Computed values

an isolated Al adatom on Rh(111) under 1.5% biaxial tensile strain was studied in DFT (PBEsol), where its nearest Rh neighbor distance at the minimum-energy binding site equals 2.39 Å, its adatom height at the lowest-energy site, relative to the outermost atom of the clean surface equals 1.75 Å, its Bader charge at the most stable site equals 1.25 e, its size of the adatom's Hirshfeld spin moment at its lowest-energy binding site equals 0.00 Bohr magnetons and its ΔE_hcp-fcc equals -0.118 eV.